formula & symmetry & method & bulk modulus B [GPa] \\
\hline
cobalt aluminum silicide Co$_{2}$Al$_{3}$Si & P4/nmm & r2SCAN meta-GGA & 141 \\
Fe6CoPt2 & I4/mmm & r2SCAN meta-GGA & 194 \\
YNi2 & P63/mmc & r2SCAN meta-GGA & 126 \\
MoCr$_{2}$Al$_{8}$ intermetallic & C2/m & r2SCAN meta-GGA & 110 \\
Co$_{8}$NiPd intermetallic & P4/m & r2SCAN meta-GGA & 194 \\
manganese gallium germanide Mn$_{4}$GaGe$_{3}$ & R3 & r2SCAN meta-GGA & 78 \\
cesium silver molybdenum sulfide CsAgMoS$_{4}$ & P2 & r2SCAN+rVV10 & 20 \\
niobium gallium carbide Nb$_{3}$GaC & Cmcm & r2SCAN meta-GGA & 209 \\
sodium iron iridium oxide Na$_{2}$FeIrO$_{6}$ & R3 & r2SCAN+U & 79 \\
YFe2GaC & Cmcm & r2SCAN meta-GGA & 127 \\
LuAuTe2 & R-3m & r2SCAN meta-GGA & 41 \\
BeAlVO4 & Pnma & r2SCAN+U & 224 \\
NaLaMgWO6 & Pc & r2SCAN meta-GGA & 141 \\
nickel gallium phosphide Ni$_{5}$Ga$_{2}$P & Pbam & r2SCAN meta-GGA & 176 \\
Sr2CuO3 & Immm & r2SCAN meta-GGA & 108 \\
thulium scandium sulfide Tm$_{3}$ScS$_{6}$ & Ia$\bar{3}$ & r2SCAN meta-GGA & 74 \\
Nb6NiCu & Pm-3 & r2SCAN meta-GGA & 185 \\
In$_{13}$P$_{11}$S$_{3}$ & P3 & r2SCAN+rVV10 & 60 \\
magnesium chromium carbide MgCr$_{2}$C & P6$_{3}$/mmc & r2SCAN meta-GGA & 95 \\
zinc cobalt oxide ZnCoO$_{2}$ & Pna2$_{1}$ & r2SCAN+U & 148 \\
C$_{2}$LiN$_{4}$Ti & Pbcn & r2SCAN meta-GGA & 88 \\
barium yttrium copper telluride BaYCuTe$_{3}$ & Cmcm & r2SCAN+rVV10 & 42 \\
HfMn3Co3Ni & R-3m & r2SCAN meta-GGA & 171 \\
AlGeSe & P2/m & r2SCAN+rVV10 & 37 \\